DFT results

surface reaction N2H4* → NH2NH* + H* on the (111) face of rhodium at an initial methylcyclopentadienyl (MeCp) coverage of 1.9 nm⁻², surface cell area 1.57 nm² by RPBE//rev-vdW-DF2 (remark: the clean surface's cell may differ in width) -> ΔETS relative to the clean surface (gas-phase reference for both) 0.48 eV
the reaction CH3CH2I* → C2H5* + I* on Ru(0001) precovered with 1.9 chd per nm², 1.59 nm² cell, chd: 1,3-cyclohexadiene by optB88-vdW//rev-vdW-DF2 (remark: the same calculation in rev-vdW-DF2 missed its lab check on clean surfaces' barriers; the clean surface's cell may differ in width; further bonds break past the saddle) -> ΔETS relative to the clean surface (gas-phase reference for both) 0.11 eV
elementary step H2O2* → OOH* + H* on CH2CHCH2-covered Mo(110) with 2.7 preadsorbed CH2CHCH2 per nm², surface cell area 1.12 nm² by optB88-vdW//rev-vdW-DF2 (remark: the same calculation in rev-vdW-DF2 missed its lab check on clean surfaces' barriers; only an estimate, as no saddle converged; a reactant or product has no intact minimum; the clean surface's value is doubtful) -> ΔETS relative to the clean surface (gas-phase reference for both) 0.33 eV